First-principles data

crystal  symmetry  method  result
Zr$_{2}$MnRu  P4/mmm  r²SCAN  absolute value of eQV_zz/h at the manganese nucleus 5.19 MHz; highest ν$_{NQR}$(Mn) 1.56 MHz; electric field gradient V$_{zz}$ at Ru -2.20 ×10²¹ V/m²; asymmetry parameter of the electric field gradient at Ru 0.00; absolute value of eQV_zz/h at the ruthenium nucleus 24.5 MHz; highest ν$_{NQR}$(Ru) 7.35 MHz
Sc9GaAl2  P4/mmm  r²SCAN  absolute value of eQV_zz/h at the aluminum nucleus 0.169 MHz; highest ν$_{NQR}$(Al) 0.051 MHz
ZnCr(BO$_{3}$)$_{2}$  R$\bar{3}$  r2SCAN+U  absolute value of eQV_zz/h at the chromium nucleus 29.6 MHz; highest ν$_{NQR}$(Cr) 14.8 MHz; electric field gradient V$_{zz}$ at B 2.82 ×10²¹ V/m²; asymmetry parameter of the electric field gradient at B 0.00; absolute value of eQV_zz/h at the boron nucleus 2.77 MHz; highest ν$_{NQR}$(B) 1.39 MHz
2H-LiNbSe$_{2}$  -  r²SCAN  absolute value of eQV_zz/h at the niobium nucleus 25.7 MHz; highest ν$_{NQR}$(Nb) 4.29 MHz; electric field gradient V$_{zz}$ at Se -3.96 ×10²¹ V/m²; asymmetry parameter of the electric field gradient at Se 0.00
Ag$_{2}$MnAsS$_{4}$  I$\bar{4}$  r²SCAN  absolute value of eQV_zz/h at the arsenic nucleus 2.82 MHz; highest ν$_{NQR}$(As) 1.41 MHz; electric field gradient V$_{zz}$ at S 14.2 ×10²¹ V/m²; asymmetry parameter of the electric field gradient at S 0.02; absolute value of eQV_zz/h at the sulfur nucleus 23.8 MHz; highest ν$_{NQR}$(S) 11.9 MHz
BaSrAu  C2/m  r2SCAN+rVV10  absolute value of eQV_zz/h at the strontium nucleus 4.41 MHz; highest ν$_{NQR}$(Sr) 0.717 MHz
monoclinic rubidium calcium uranium sulfide Rb2Ca2US6  C2/m, #12  r2SCAN+rVV10  absolute value of eQV_zz/h at the calcium nucleus 1.04 MHz; highest ν$_{NQR}$(Ca) 0.222 MHz; electric field gradient V$_{zz}$ at U 6.47 ×10²¹ V/m²; asymmetry parameter of the electric field gradient at U 0.05
MnAs2O6  P-31m  r2SCAN+U  absolute value of eQV_zz/h at the arsenic nucleus 13.9 MHz; highest ν$_{NQR}$(As) 6.96 MHz; electric field gradient V$_{zz}$ at O -12.6 ×10²¹ V/m²; asymmetry parameter of the electric field gradient at O 0.61; absolute value of eQV_zz/h at the oxygen nucleus 7.78 MHz; highest ν$_{NQR}$(O) 2.20 MHz